Calculated properties

| formula | symmetry | case | measured | method | result |
|---|---|---|---|---|---|
| MoNbS$_3$ | P2$_1$/m | +2.25% shear strain between [001] and [010] | - | DFT (r2SCAN) | density of states within about 0.2 eV of the Fermi level 0.326 states/eV per atom; energy relative to the unstrained cell 1.613 meV/atom; shear stress 1.314 GPa |
| Mo$_2$NbZr | P2/m | - | - | vdW-DF-cx | density of states within about 0.2 eV of the Fermi level 1.068 states/eV per atom |
| LaNbSe$_4$ | P$\bar{4}$m2 | at 3 GPa | - | DFT-PBEsol | density of states within about 0.2 eV of the Fermi level 0.333 states/eV per atom |
| GeSiW | Cmcm | -1.6% uniaxial strain along [100] | - | WC | density of states within about 0.2 eV of the Fermi level 0.160 states/eV per atom |
| Nb$_2$W$_3$ | Fmmm | -1.5% biaxial strain in the (001) plane | - | AM05 | density of states within about 0.2 eV of the Fermi level 0.493 states/eV per atom; energy relative to the unstrained cell 9.863 meV/atom; mean in-plane stress, positive in tension -6.795 GPa |
| Hf2ZrTiN4 | Pmm2 | - | - | DFT-PBEsol | density of states within about 0.2 eV of the Fermi level 0.352 states/eV per atom |
| IrPt$_3$ | P4/mmm | - | - | DFT-PBE | density of states within about 0.2 eV of the Fermi level 1.713 states/eV per atom |
| BaCrSb$_2$ | I4/mmm | -0.8% uniaxial strain along [001] | - | DFT-PBEsol | density of states within about 0.2 eV of the Fermi level 0.759 states/eV per atom; largest spin moment on one atom 3.094 μB; energy relative to the unstrained cell 0.254 meV/atom; uniaxial stress, positive in tension -0.286 GPa |
| 1T-PtSe2 | P-3m1 | +0.5% biaxial strain in the (0001) plane | - | DFT (LDA) | density of states within about 0.2 eV of the Fermi level 0.252 states/eV per atom; mean Fermi velocity 4.902 10⁵ m/s |
| NbWSi4 | Amm2 | +2.25% biaxial strain in the (010) plane | - | DFT-PBEsol | density of states within about 0.2 eV of the Fermi level 0.598 states/eV per atom |
| CN$_4$Nb$_4$Ti | R3m | - | - | r²SCAN+D3(BJ)-ATM | density of states within about 0.2 eV of the Fermi level 0.420 states/eV per atom |
| ordered Ta$_{0.5}$Nb$_{0.5}$B | Amm2 | - | - | AM05 | density of states within about 0.2 eV of the Fermi level 0.220 states/eV per atom; mean Fermi velocity 6.151 10⁵ m/s |
| CrWN2 | R-3m | on the lattice of CrNbN2 | - | DFT (LDA) | density of states within about 0.2 eV of the Fermi level 0.692 states/eV per atom; mean Fermi velocity 4.427 10⁵ m/s; spin polarisation near the Fermi level 4.48 %; largest spin moment on one atom 1.915 μB |
| GeSiVZr | Pmm2 | - | - | DFT-PBE | density of states within about 0.2 eV of the Fermi level 0.886 states/eV per atom |
| CGe$_3$Si$_2$ | Imm2 | - | - | DFT (LDA) | density of states within about 0.2 eV of the Fermi level 0.064 states/eV per atom |
| Cl$_3$CrCs | P6$_3$/mmc | on the lattice of CsCuCl3 | unstrained Cl3CrCs (phase not stated): ordered moment 3.2 μB (for Cr, neutron diffraction) | DFT-PBE | density of states within about 0.2 eV of the Fermi level 0.500 states/eV per atom; spin polarisation near the Fermi level 100 %; largest spin moment on one atom 3.990 μB |
| CaMoO$_3$ | Cmcm | -4.5% biaxial strain in the (001) plane | - | DFT-PBEsol | density of states within about 0.2 eV of the Fermi level 0.393 states/eV per atom; energy relative to the unstrained cell 56.65 meV/atom; mean in-plane stress, positive in tension -18.85 GPa |
| Al | - | - | - | PBEsol+SOC | density of states within about 0.2 eV of the Fermi level 0.407 states/eV per atom; mean Fermi velocity 14.46 10⁵ m/s |
| hcp Fe | P63/mmc | - | - | DFT-PBEsol | density of states within about 0.2 eV of the Fermi level 1.179 states/eV per atom; mean Fermi velocity 3.787 10⁵ m/s; energy relative to the bcc structure 75.66 meV/atom |
| MgZrBi2 | R-3m | - | - | DFT (LDA) | density of states within about 0.2 eV of the Fermi level 0.440 states/eV per atom; mean Fermi velocity 4.809 10⁵ m/s |
| ordered Ta$_{0.5}$Nb$_{0.5}$C | P3m1 | on the lattice of TaNbN2 | - | DFT-PBEsol | density of states within about 0.2 eV of the Fermi level 0.677 states/eV per atom |
| ordered Hf$_{0.5}$Ti$_{0.5}$TaSi$_2$ | Pmmm | at 5 GPa | - | DFT-PBE | density of states within about 0.2 eV of the Fermi level 0.452 states/eV per atom |
| C$_2$Cr$_2$TiV | P4mm | - | - | DFT-PBE | density of states within about 0.2 eV of the Fermi level 0.445 states/eV per atom |
| HgSeSnTe | Pmm2 | -3% uniaxial strain along [001], other dimensions held | - | SCAN | density of states within about 0.2 eV of the Fermi level 0.212 states/eV per atom; mean Fermi velocity 7.338 10⁵ m/s |